Simulation summary

| Formula | Case | Method | Remark | Electron barrier (interface that the polarization points away from) [eV] | Electron barrier (interface that the polarization points toward) [eV] | Hole barrier (interface that the polarization points away from) [eV] | Hole barrier (interface that the polarization points toward) [eV] |
|---|---|---|---|---|---|---|---|
| shorted metal-ferroelectric-metal structure of Pca2_1 Hf0.5Zr0.5O2(001) with Ti-terminated TiN(111) as top and bottom electrodes | 8 cation planes thick, ordered alloy, rock-salt TiN strained to fit the film, abrupt single-domain model, polarization counted from cubic fluorite, with 1/2 O removed for each outermost cation at its top interface, polarized away from the top interface | HSE06 band edges on the r²SCAN+rVV10 line-up | this method missed its lab check; the film became distorted at an interface | 1.46 | 0.94 | 4.27 | 4.80 |